First-principles data

O at an asymmetric GB (misorientation angle 22°, planes (10 -9 -1 7)/(5 -11 6 7)) in Ru (hcp) (energetically lowest configuration sampled, 1.69 solute atoms per square nanometre) was studied in RPBE (remark: not checked against measurements; the solute changed the boundary's structure), where its ΔE_seg averaged per solute atom, reference most stable site in bulk Ru (negative = bound) equals -2.41 eV.